α-quartz SiO2(0001) with 9.7 geminal silanols per nm², C atom (in C12H33N4Zr; bonded to 3 H and C; C-C 1.51 Å) of reacted Zr(NEtMe)4 (turned into C12H33N4Zr (with H from the slab, on O)), coverage 0.70 per nm² / HSE06 ΔSCF on r2SCAN+rVV10 geometries (remark: not checked against measurements; other products may be lower) / core-level C 1s binding-energy shift (relative to C bonded to 3 H and C in gaseous Zr(NEtMe)4): 0.60 eV